Calculated properties

Crystal  Space group  Method  ΔH$_{f}$ [eV per atom]
lithium aluminum telluride  Pna2$_{1}$, #33  r²SCAN+rVV10  -0.82
Mn$_{3}$SnH  Pm$\bar{3}$m, #221  r²SCAN  -0.10
Li$_{2}$AuO$_{2}$  C2/m, #12  r²SCAN  -1.34
KBiTi2O6  Imm2  r²SCAN  -2.42